Calculated properties

| Compound | Space group | Case | Method | Remark | Result |
|---|---|---|---|---|---|
| VRh₃ | Pm3̄m, cubic | - | OFR2 | - | near-Fermi-level density of states (DOS, window half-width ≈ 0.2 eV) 0.573 states/eV per atom; mean Fermi speed 4.951 10⁵ m/s |
| TlIn4I5 | R-3m | - | PET-OMat-S (machine-learned potential) | - | formation energy -0.63 eV atom⁻¹ |
| NpBr₃ (neptunium tribromide) | P6₃/m, hexagonal | biaxial ε∥ = +2.4%, (0001) plane | GGA-PBEsol | doubtful: the run may have ended in a false, metastable or unconverged electronic or spin state | min. optical phonon freq. at Γ (imag. as negative) -224.1 1/cm |
| Ba₂CdBr₆ | P3̄1m, trigonal | - | rev-vdW-DF2 | - | formation energy -1.93 eV atom⁻¹ |
| InGa₂TeSe₂ | P3m1, trigonal | (0001) biaxial strain, ε∥ = +2%, ε⊥ = 0 | HSE06+D3 | - | theoretical smallest direct gap 0.687 eV; E_strain 6.309 meV/atom; direction-averaged in-plane stress σip (positive for tension) 1.836 GPa |
| BeMg4Se5 | I-4 | - | DD-r2SCANH | - | theoretical band-gap energy 4.51 eV |
| Y₂Ru₃Cu | R3̄m, rhombohedral | biaxial ε∥ = +3.6%, (0001) plane | r²SCAN | - | near-Fermi-level density of states (DOS, window half-width ≈ 0.2 eV) 1.133 states/eV per atom; E_strain 38.10 meV/atom; direction-averaged in-plane stress σip (positive for tension) 9.056 GPa |
| Sr₂PbH₈ | C2/m, monoclinic | - | HSE | doubtful: it includes the strain energy of another functional's geometry | formation energy 0.01 eV atom⁻¹ |